Simulation summary

| Formula | Symmetry | Case | Method | Remark | Energy relative to the unstrained cell [meV/atom] |
|---|---|---|---|---|---|
| NbTaHfC3 | P3m1, trigonal | +2.4% biaxial strain parallel to (11-20), zero out-of-plane strain | r2SCAN | doubtful: two programs disagree under PBEsol | 28.45 |